| Formula | Space group | Method | Remark | Excess enthalpy over a mechanical mixture of C2/m Ba2BiSbO6 and C2/m Sr2BiSbO6 [meV atom⁻¹] |
|---|---|---|---|---|
| BaBiO6SbSr | No. 8 | DFT-HSE06 | doubtful: the cell and its end members may not have kept one structure | 7.754 |